Q: What does rev-vdW-DF2 give for the reaction Al(CH3CH(CH2)CH3)3Cl* + Ni(tmeda)Cl* → Ni(CH3CH(CH2)CH3)(tmeda)Cl* + Al(CH3CH(CH2)CH3)2Cl* on Al-terminated Ni2Al3(10-11) (tmeda: tetramethylethylenediamine) (remark: this method puts whole depositions too far uphill)?
A: The reaction energy (each species adsorbed separately) is 2.76 eV.

Q: What does RPBE//rev-vdW-DF2 give for the reaction Ir(EtCp)(cod)* + O* → Ir(cyclo[C(CHCH3)CHCHCHCH])(cod)* + OH* on Ir(211) (cod: 1,5-cyclooctadiene) (remark: this method puts whole depositions too far uphill; an adsorbate's ring lies on the surface, and has nearly left its metal)?
A: The reaction energy (each species adsorbed separately) is -1.13 eV.

Q: What does RPBE//rev-vdW-DF2 give for hydrogen transfer from cyclo[CH(CH3)CH2CH2CH2CH2]* to the Sc/Si-terminated ScSi(010) surface (forming cyclo[C(CH3)CH2CH2CH2CH2]* + H*, axes c < a < b) (remark: not checked against measurements)?
A: The reaction energy (each species adsorbed separately) is 0.39 eV.

Task: estimate the r2SCAN+rVV10 result for the reaction Zn-O-H* + TiCl4 → Zn-O-TiCl3* + HCl (next cycle's ligand exchange; following O-H* + ZnMe2 → O-ZnMe* + CH4 and then O-ZnMe* + H2O → O-Zn(OH)* + CH4; the grafted Zn is bonded to one O and one OH of the surface) on (101) surface of α-cristobalite SiO2 with 4.9 Q³ silanols per nm² (1.63 nm² supercell) (remark: not checked against measurements).
Answer: reaction energy (from the separated reactants to the separated products, at the best site found) -0.64 eV

Q: What does RPBE//rev-vdW-DF2 give for the elementary step Al(N(CH3)2)2(EtCp)(ads) → Al(N(CH3)2)2(ads) + EtCp(ads) on NiAl(100) (Al termination) (remark: this method puts whole depositions too far uphill; an adsorbate's ring lies on the surface, and has nearly left its metal)?
A: The reaction energy (each species adsorbed separately) is -0.92 eV.

Q: What does r2SCAN+rVV10 give for the etch step *RuBr + *Br → RuBr2(g) (the Ru is an adatom, and takes Br from the terrace) on Ru(10-10) whose terrace holds 1.1 Br atoms per nm² (0.92 nm² surface cell) (remark: not checked against measurements; its electronic state is in doubt; r2SCAN+rVV10's magnetism here may be an artefact; the open-shell product is less sure)?
A: The reaction energy (to the separated products) is 6.39 eV.

Task: estimate the rev-vdW-DF2//r2SCAN+rVV10 result for the reaction SiH4(g) + NH2* → NH(SiH3)* + H2(g) (exchange with a surface group; the molecule's Si atom gives one of its own H atoms to the leaving group, and takes the surface's) at a surface In atom on H-terminated InN(0001) apart from the reaction site (H adatoms at 0.75 per surface atom, one of them on an adjacent In, 1.30 nm² cell) (remark: not checked against measurements; the surface rearranged as it relaxed).
Answer: reaction energy (from the separated reactants to the separated products) -0.23 eV

Q: What does HSE06-D3(BJ)//r2SCAN+rVV10 give for the reaction O-H* + GeBr4 → O-GeBr3* + HBr (first ligand exchange) on hydroxylated monoclinic HfO2(-111), with 2.3 terminal OH and 2.3 bridging OH per nm² (1.31 nm² cell) (remark: not checked against measurements)?
A: The reaction energy (from the separated reactants to the separated products, at the best site found) is -0.83 eV.

Task: estimate the optB88-vdW//rev-vdW-DF2 result for N2O(a) → N2(a) + O(a) on the Rh(111) surface with a preadsorbed oxygen density of 9.9 atoms/nm² (surface cell area 1.01 nm²) (remark: not checked against measurements; the layer rearranges into a higher form than its reference, and a lower one may exist; the search may have missed a lower arrangement of the layer).
Answer: reaction energy (each species adsorbed separately) -1.24 eV

Task: estimate the RPBE//rev-vdW-DF2 result for cleavage of SiH3Cl* into SiH3* + Cl* on a tetragonal MoSi2(112) slab terminated by Si and pre-covered by 2.4 (CH3)3CN per nm² (surface cell area 1.65 nm²) (remark: not checked against measurements).
Answer: reaction energy (each species adsorbed separately) -0.18 eV

Q: What does HSE06-D3(BJ)//r2SCAN+rVV10 give for the etch step (*Ge)SiF3 + HF(g) + H2O(g) → *GeH + H2O(g) + SiF4(g) (HF breaking the last Si-Ge back bond, with H2O as the proton's relay) on Ge(111), with one H on each top Ge atom (1.25 nm² cell) (remark: not checked against measurements; other bonds change too)?
A: The reaction energy (from the separated reactants to the separated products) is -0.87 eV, the reaction energy (from the separated reactants to the adsorbed products, before desorption) is -1.31 eV and the desorption energy of both gaseous products is 0.44 eV.

Q: What does rev-vdW-DF2 give for the surface reaction Mo(PF3)6(ads) → Mo(PF3)5(ads) + PF3(ads) on Mo/N-terminated β-Mo2N(001) (remark: this method puts whole depositions too far uphill)?
A: The reaction energy (each species adsorbed separately) is -2.42 eV.

Q: What does optB88-vdW//rev-vdW-DF2 give for the reaction H2* → 2 H* on Si-terminated PtSi(011) (axes b < a < c) precovered with 5.1 H per nm² (1.58 nm² cell) (remark: not checked against measurements)?
A: The reaction energy (each species adsorbed separately) is 0.27 eV.

Q: What does r2SCAN+rVV10 give for the reaction InCl3(g) → InCl2* + Cl* (dissociative adsorption) at neighbouring atoms of two dimers in one row (bare Si and bare Si) on hydrogen-passivated (2×1) reconstruction of the silicon (001) surface, outside the reaction site (2.36 nm² surface cell) (remark: not checked against measurements)?
A: The reaction energy (from the separated reactants to the product) is -3.25 eV.

Task: estimate the r2SCAN on r2SCAN+rVV10 geometries result for the reaction Hf-O + HBr → Hf-Br + H-O of one molecule with one Hf-O bond in a-Hf2Si2O5N2 (at one 2.02 Å bond picked for a low transition state, with the attacked Hf bonded to 3 O and 2 N, and the leaving O to 1 Si and 1 Hf at an angle of 104° to the bond) (remark: the same calculation in r2SCAN+rVV10 missed its lab check on reaction energies; a learned potential made the glass; the search is unsure in glasses with a metal; the attacked bond doesn't fully break).
Answer: reaction energy (from the free gas and the empty glass, negative if favourable) 0.54 eV

Task: estimate the RPBE//rev-vdW-DF2 result for the reaction Ru(chd)(CO)2* → Ru(chd)(CO)* + CO* on Al/Ru-terminated RuAl(110) (chd: 1,3-cyclohexadiene) (remark: this method puts whole depositions too far uphill).
Answer: reaction energy (each species adsorbed separately) -0.42 eV

Q: What does RPBE//rev-vdW-DF2 give for SiCl3CH3* → CH3* + SiCl3* on Si/Ti-terminated Ti5Si3(0001) (remark: not checked against measurements; the program warned about an electronic state)?
A: The reaction energy (each species adsorbed separately) is -1.95 eV.

Task: estimate the r2SCAN on r2SCAN+rVV10 geometries result for the reaction Al-O + NH3 → Al-NH2 + H-O of one molecule with one Al-O bond in amorphous Al2SiO5 (mean over 2 typical bonds) (remark: the same calculation in r2SCAN+rVV10 missed its lab check on reaction energies; a learned potential made the glass; the search is unsure in glasses with a metal; at some sites the attacked bond doesn't fully break).
Answer: reaction energy (from the free gas and the empty glass, negative if favourable) 2.20 eV

Q: What does rev-vdW-DF2 give for SiH2I2(ads) → SiH2I(ads) + I(ads) on WSi2(112) (tetragonal, Si termination, Br precoverage 6.4 nm⁻²) (surface cell area 1.24 nm²) (remark: not checked against measurements; the surface itself rearranges; the layer rearranges into a higher form than its reference, and a lower one may exist; the layer has a lower arrangement that the search missed)?
A: The reaction energy (each species adsorbed separately) is 0.36 eV.

Q: What does r2SCAN+rVV10 give for the reaction Ta-O + H2S → Ta-SH + H-O of one molecule with one Ta-O bond in a-Ta2O5 (one bond chosen as representative, 1.9 Å long, coordination 6 O at the attacked Ta and 2 Ta at the leaving O, angle at that O 141°) (remark: this method missed its lab check on reaction energies; a learned potential made the glass; other bonds change too; the search is unsure in glasses with a metal; the attacked bond doesn't fully break)?
A: The reaction energy (from the free gas and the empty glass, negative if favourable) is 1.60 eV.

Q: What does r2SCAN+rVV10//rev-vdW-DF2 give for AlH(CH3)I* → Al(CH3)I* + H* on Al/Cu-terminated η2-CuAl(001) (axes b < c < a) (remark: this method puts whole depositions too far uphill)?
A: The reaction energy (each species adsorbed separately) is 0.49 eV.

Q: What does optB88-vdW//rev-vdW-DF2 give for the reaction AlCpCl* → AlCl* + (Cp)* on Al/Cu-terminated θ-CuAl2(101) (remark: this method puts whole depositions too far uphill)?
A: The reaction energy (each species adsorbed separately) is 0.18 eV.

Task: estimate the optB88-vdW//rev-vdW-DF2 result for the reaction Ni(iPr-dad)* + O* → Ni* + CH3CH(CH3)NCH(O)CHNCH(CH3)CH3* on Ni(111) (iPr-dad: 1,4-diisopropyl-1,4-diazabutadiene) (remark: this method puts whole depositions too far uphill).
Answer: reaction energy (each species adsorbed separately) 1.41 eV

Q: What does r2SCAN+rVV10 give for the etch step F2(g) → 2 F (each on 1 Ga) (F2 breaking its F-F bond) on (10-10) face of GaN with no preadsorbed species (0.99 nm² surface cell) (remark: not checked against measurements)?
A: The reaction energy (from the separated reactants to the product) is -5.91 eV.